{"compound": "amorphous GaZnO_x (Ga/Zn = 2/1)", "system": "random O atom, in the absence of defects", "method": "r2SCAN with half a core hole", "remark": "such values missed their lab check; a learned potential made the glass", "O K-edge onset for O bonded to 3 Ga (σ = 0.25 Mb, 1 eV broadening, calibrated to expt. ZnO peak, avg. of 18 sites) [eV]": 533.11, "onset energy of oxygen K-shell absorption (0.25 Mb crossing, 1 eV spectral broadening, calibrated with the measured ZnO peak, average of the 7 atoms with bonds to 1 Ga and 2 Zn) [eV]": 532.02, "onset energy of oxygen K-shell absorption (0.25 Mb crossing, 1 eV spectral broadening, calibrated with the measured ZnO peak, average of the 4 atoms with bonds to 1 Ga and 3 Zn) [eV]": 532.60, "E_centroid (O K-edge XAS, 528–548 eV, 1 eV broadening, calibrated to expt. ZnO peak, avg. of 64 sites) [eV]": 539.22, "spectral centre of mass of the O K-edge absorption (528 to 548 eV, 1 eV smearing, calibrated using the measured peak of ZnO, minimum among 64 sites) [eV]": 538.75, "highest O K-edge XAS centroid among 64 sites (528–548 eV window, 1 eV broadening, aligned to the experimental peak of ZnO) [eV]": 539.73}
{"compound": "low-density amorphous structure of InGaZnO4 at 5.53 grams per cubic centimetre", "system": "O atom (neighbours Zn at 1.96 Å (which has 4 O), Zn at 2.09 Å (4 O), In at 2.11 Å (5 O), In at 2.30 Å (5 O)), pristine structure from quench run 7, 1 eV line broadening, absolute energy scale set by the measured peak of ZnO", "method": "LAK with a full core hole on r2SCAN geometries", "remark": "such values missed their lab check; a learned potential made the glass", "rising-edge energy at 0.25 Mb in the O K-edge absorption spectrum [eV]": 531.66, "intensity-weighted mean energy of the O K-edge absorption (528–548 eV) [eV]": 538.01, "X-ray absorption peak energy Ep (O K edge, 1st of 3 peaks) [eV]": 534.1, "absorption peak position E_peak at the O K edge (peak 2 of 3) [eV]": 537.4, "O K-edge XANES peak position (peak 3 of 3) [eV]": 545.1}
{"compound": "a-InGaZnO (In:Ga:Zn = 1:4:1)", "system": "O atom (neighbours Ga at 1.79 Å (which has 4 O), Ga at 1.84 Å (5 O), Ga at 2.08 Å (6 O)), pristine structure from quench run 1, 1 eV line broadening, absolute energy scale set by the measured peak of ZnO", "method": "LAK with a full core hole on r2SCAN geometries", "remark": "such values missed their lab check; a learned potential made the glass", "rising-edge energy at 0.25 Mb in the O K-edge absorption spectrum [eV]": 532.64, "intensity-weighted mean energy of the O K-edge absorption (528–548 eV) [eV]": 538.99, "X-ray absorption peak energy Ep (O K edge, 1st of 3 peaks) [eV]": 534.7, "absorption peak position E_peak at the O K edge (peak 2 of 3) [eV]": 539.0, "O K-edge XANES peak position (peak 3 of 3) [eV]": 543.9}
{"compound": "a-InGaZnO (In:Ga:Zn = 2:1:3)", "system": "random O atom, in the absence of defects", "method": "LAK with a full core hole on r2SCAN geometries", "remark": "such values missed their lab check; a learned potential made the glass", "mean O K-edge absorption onset over 56 sites (cross-section threshold 0.25 Mb, 1 eV broadening, calibrated to the measured ZnO peak) [eV]": 531.97, "lowest O K-edge XAS onset energy among 56 sites (at a cross section of 0.25 Mb, broadened by 1 eV, aligned to the experimental ZnO peak) [eV]": 531.04, "upper end of the range of oxygen K-edge onsets across 56 sites (defined at 0.25 Mb, 1 eV spectral broadening, energy axis calibrated with the measured ZnO peak) [eV]": 532.74, "SD (1σ) of the O K-edge XANES onset energy over 56 sites [eV]": 0.44, "onset energy of oxygen K-shell absorption (0.25 Mb crossing, 1 eV spectral broadening, calibrated with the measured ZnO peak, average of the 3 atoms with bonds to 1 Ga and 2 Zn) [eV]": 532.06, "onset energy of oxygen K-shell absorption (0.25 Mb crossing, 1 eV spectral broadening, calibrated with the measured ZnO peak, average of the 3 atoms with bonds to 1 Ga and 3 Zn) [eV]": 532.40}
{"compound": "amorphous In-Ga-Zn oxide (In:Ga:Zn = 3:1:1)", "system": "O atom (neighbours In at 2.05 Å (which has 6 O), In at 2.05 Å (6 O), In at 2.11 Å (6 O)), defect-free, quenched sample 7, 1 eV broadening, energy scale calibrated to ZnO's measured peak", "method": "r2SCAN with a full core hole", "remark": "such values missed their lab check; a learned potential made the glass", "rising-edge energy at 0.25 Mb in the O K-edge absorption spectrum [eV]": 531.33, "intensity-weighted mean energy of the O K-edge absorption (528–548 eV) [eV]": 538.42, "X-ray absorption peak energy Ep (O K edge, 1st of 3 peaks) [eV]": 532.9, "absorption peak position E_peak at the O K edge (peak 2 of 3) [eV]": 535.2, "O K-edge XANES peak position (peak 3 of 3) [eV]": 538.2}
{"compound": "amorphous In-Ga oxide (In:Ga = 1:2)", "system": "mean spectrum of 8 random O atoms, defect-free, quenched sample 8, 1 eV broadening, energy scale calibrated to ZnO's measured peak", "method": "r2SCAN with a full core hole", "remark": "such values missed their lab check; a learned potential made the glass", "rising-edge energy at 0.25 Mb in the O K-edge absorption spectrum [eV]": 532.47, "intensity-weighted mean energy of the O K-edge absorption (528–548 eV) [eV]": 538.77, "X-ray absorption peak energy Ep (O K edge, 1st of 2 peaks) [eV]": 534.7, "absorption peak position E_peak at the O K edge (peak 2 of 2) [eV]": 537.0}
{"compound": "amorphous GaZnO_x (Ga/Zn = 1/2)", "system": "O atom (neighbours Zn at 1.93 Å (which has 4 O), Zn at 1.95 Å (4 O), Zn at 2.00 Å (4 O), Zn at 2.13 Å (4 O)), pristine structure from quench run 1, 1 eV line broadening, absolute energy scale set by the measured peak of ZnO", "method": "r2SCAN with half a core hole", "remark": "such values missed their lab check; a learned potential made the glass", "rising-edge energy at 0.25 Mb in the O K-edge absorption spectrum [eV]": 531.92, "intensity-weighted mean energy of the O K-edge absorption (528–548 eV) [eV]": 538.65, "X-ray absorption peak energy Ep (O K edge, 1st of 3 peaks) [eV]": 535.2, "absorption peak position E_peak at the O K edge (peak 2 of 3) [eV]": 537.0, "O K-edge XANES peak position (peak 3 of 3) [eV]": 542.0}
{"compound": "amorphous In-Ga oxide (In:Ga = 2:1)", "system": "O atom (neighbours Ga at 1.86 Å (which has 5 O), Ga at 1.87 Å (6 O), In at 2.15 Å (6 O)), defect-free, quenched sample 4, 1 eV broadening, energy scale calibrated to ZnO's measured peak", "method": "r2SCAN with a full core hole", "remark": "such values missed their lab check; a learned potential made the glass", "rising-edge energy at 0.25 Mb in the O K-edge absorption spectrum [eV]": 532.06, "intensity-weighted mean energy of the O K-edge absorption (528–548 eV) [eV]": 539.10, "X-ray absorption peak energy Ep (O K edge, 1st of 2 peaks) [eV]": 533.7, "absorption peak position E_peak at the O K edge (peak 2 of 2) [eV]": 541.4}